First-principles data

formula; space group; functional; remark; mixing energy relative to ZrSnSe4 and HfSnSe4 in the C2/m structure [meV/atom]
ordered Hf0.5Zr0.5SnSe4; P-1, no. 2; PET-OMat-S (machine-learned potential); doubtful: it includes the strain energy of another functional's geometry; -0.009